Calculated properties

When an O atom (neighbours In at 1.99 Å (which has 4 O), In at 2.05 Å (5 O), In at 2.13 Å (6 O); 2.01 Å from the defect) at an O vacancy (charge +2; the missing O was bonded to 3 In; nearest metals In at 2.2 Å, In at 2.3 Å, In at 2.3 Å, In at 3.6 Å and In at 3.6 Å) in non-crystalline In-Ga oxide of metal composition In:Ga = 3:1 is calculated with LAK on r2SCAN geometries (remark: such values missed their lab check; a learned potential made the glass), the ¹⁷O QCC (C_Q) is 5.21 MHz and the quadrupolar asymmetry parameter ηQ is 0.41.
We ran binary-encounter-Bethe (BEB) theory on Hartree-Fock orbitals with an ωB97M-V threshold on gaseous GaMe3(AsH3) (name: (arsine)trimethylgallium) (remark: not checked against measurements) and found that its Maxwellian EII rate coefficient at kT_e = 2 eV is 5.6e-16 m³/s, its Maxwellian EII rate coefficient at kT_e = 3 eV is 4.2e-15 m³/s, its Maxwellian EII rate coefficient at kT_e = 5 eV is 2.6e-14 m³/s and its Maxwellian EII rate coefficient at kT_e = 10 eV is 1.3e-13 m³/s.
We ran r2SCAN meta-GGA on a substitutional Cr impurity at the Nb site in ferroelectric lithium niobate in No. 161 and found that its no. of unpaired electrons for defect charge +1 is 0.0, its no. of unpaired electrons for defect charge 0 is 1, its no. of unpaired electrons for defect charge -1 is 2, its no. of unpaired electrons for defect charge -2 is 3, its local magnetic moment on the Cr atom in charge state 0, within its PAW sphere is 0.99 μ_B and its local magnetic moment on the Cr atom in charge state -1, within its PAW sphere is 1.83 μ_B.
We ran LAK on r2SCAN geometries on an O atom (bonded to 2 In and 1 Zn at 1.93 to 2.07 Å) in non-crystalline InGaZnO4 formed by cooling at 270 kelvin per picosecond (pristine, quenched model 8) (remark: such values missed their lab check; a learned potential made the glass) and found that its ¹⁷O QCC (C_Q) is 3.97 MHz.